Calculations on the [-12-10]-oriented step edge, as found on vicinal surfaces inclined toward (0001), on the (10-11) face of Co (P6<sub>3</sub>/mmc) (monolayer-high step on the unreconstructed (30-34) vicinal surface, 14.5 Å wide terraces with closely spaced top two planes, edge termination second lowest in PBEsol energy, with 7-fold coordinated Co as its least coordinated atom) with DFT-PBEsol yield an E<sub>step</sub>(unrelaxed) − E<sub>step</sub>(relaxed) per step period of 68 meV, a number of extra broken bonds per step period relative to the terraces (2.92 Å cutoff) of 1.44, a translational period parallel to the ledge of 2.45 Å and a ledge height of 1.87 Å.